Computed values

r²SCAN gives tetragonal Y3NiPd2 (space group P4/mmm) an Y 4d partial density of states at the Fermi level per eV per Y atom of 0.64, a Ni 3d partial density of states at the Fermi level per eV per Ni atom of 0.53 and a Pd 4d partial density of states at the Fermi level per eV per Pd atom of 0.17.

r²SCAN gives monoclinic Mn2FePt8 (space group C2/m) a Mn 3d partial density of states at the Fermi level per eV per Mn atom of 0.27, a Fe 3d partial density of states at the Fermi level per eV per Fe atom of 0.95 and a Pt 5d partial density of states at the Fermi level per eV per Pt atom of 0.75.

r²SCAN gives tetragonal TaSe4 (space group P4/mcc) a Ta 5d partial density of states at the Fermi level per eV per Ta atom of 0.43 and a Se 4p partial density of states at the Fermi level per eV per Se atom of 0.17.

r2SCAN+rVV10 predicts that tetragonal Sn2Sb (space group I4/mmm) has a Sn 5s partial density of states at the Fermi level per eV per Sn atom of 0.059, a Sn 5p partial density of states at the Fermi level per eV per Sn atom of 0.38, a Sb 5s partial density of states at the Fermi level per eV per Sb atom of 0.033 and a Sb 5p partial density of states at the Fermi level per eV per Sb atom of 0.43.

r²SCAN gives cubic MgRh2Al (space group Fm-3m) a Rh 4d partial density of states at the Fermi level per eV per Rh atom of 0.34 and an Al 3p partial density of states at the Fermi level per eV per Al atom of 0.20.

r2SCAN+U+rVV10 predicts that orthorhombic FeBr2F2 (space group Cmmm) has a Fe 3d partial density of states at the Fermi level per eV per Fe atom of 0.065, a Br 4p partial density of states at the Fermi level per eV per Br atom of 0.25 and a F 2p partial density of states at the Fermi level per eV per F atom of 0.002.

r²SCAN gives trigonal Ca3ScAl8 (space group P3m1) a Ca 3d partial density of states at the Fermi level per eV per Ca atom of 0.44, a Sc 3d partial density of states at the Fermi level per eV per Sc atom of 1.07 and an Al 3p partial density of states at the Fermi level per eV per Al atom of 0.31.

r²SCAN predicts that orthorhombic Ba3Au5 (space group Cmcm) has a Ba 5d partial density of states at the Fermi level per eV per Ba atom of 0.51 and an Au 5d partial density of states at the Fermi level per eV per Au atom of 0.038.

r²SCAN predicts that orthorhombic Sc5Zr5Ga6 (space group Amm2) has a Sc 3d partial density of states at the Fermi level per eV per Sc atom of 0.85, a Zr 4d partial density of states at the Fermi level per eV per Zr atom of 1.05, a Ga 4s partial density of states at the Fermi level per eV per Ga atom of 0.008 and a Ga 4p partial density of states at the Fermi level per eV per Ga atom of 0.26.

r²SCAN predicts that LaPdCu4 (space group F-43m) has a La 5d partial density of states at the Fermi level per eV per La atom of 1.48, a La 4f partial density of states at the Fermi level per eV per La atom of 0.093, a Pd 4d partial density of states at the Fermi level per eV per Pd atom of 0.14 and a Cu 3d partial density of states at the Fermi level per eV per Cu atom of 0.16.

r²SCAN gives monoclinic LaYbAl3O7 (space group P2_1) a La 5d partial density of states at the Fermi level per eV per La atom of 0.006, a La 4f partial density of states at the Fermi level per eV per La atom of 0.003, an Yb 5d partial density of states at the Fermi level per eV per Yb atom of 0.004, an Yb 4f partial density of states at the Fermi level per eV per Yb atom of 1.89, an Al 3p partial density of states at the Fermi level per eV per Al atom of 0.001 and an O 2p partial density of states at the Fermi level per eV per O atom of 0.001.

r2SCAN+rVV10 gives rhombohedral Y8GeAs3Te4 (space group R-3m) an Y 4d partial density of states at the Fermi level per eV per Y atom of 0.58, a Ge 4s partial density of states at the Fermi level per eV per Ge atom of 0.003, a Ge 4p partial density of states at the Fermi level per eV per Ge atom of 0.094, an As 4s partial density of states at the Fermi level per eV per As atom of 0.004, an As 4p partial density of states at the Fermi level per eV per As atom of 0.062 and a Te 5s partial density of states at the Fermi level per eV per Te atom of 0.003.

r²SCAN gives monoclinic Pd5Ge2 (space group C2/c) a Pd 4d partial density of states at the Fermi level per eV per Pd atom of 0.22, a Ge 4s partial density of states at the Fermi level per eV per Ge atom of 0.070 and a Ge 4p partial density of states at the Fermi level per eV per Ge atom of 0.30.

r²SCAN gives orthorhombic Ag2CuGeS4 (space group Pmn2_1) an Ag 4d partial density of states at the Fermi level per eV per Ag atom of 0.40, a Cu 3d partial density of states at the Fermi level per eV per Cu atom of 1.04, a Ge 4s partial density of states at the Fermi level per eV per Ge atom of 0.003, a Ge 4p partial density of states at the Fermi level per eV per Ge atom of 0.045 and a S 3p partial density of states at the Fermi level per eV per S atom of 0.80.

r²SCAN predicts that Tb2RhSi3 (space group P63/mmc) has a Tb 5d partial density of states at the Fermi level per eV per Tb atom of 0.33, a Rh 4d partial density of states at the Fermi level per eV per Rh atom of 0.28 and a Si 3p partial density of states at the Fermi level per eV per Si atom of 0.15.

r²SCAN predicts that YScAl6 (space group P-6m2) has an Y 4d partial density of states at the Fermi level per eV per Y atom of 0.55, a Sc 3d partial density of states at the Fermi level per eV per Sc atom of 0.69 and an Al 3p partial density of states at the Fermi level per eV per Al atom of 0.24.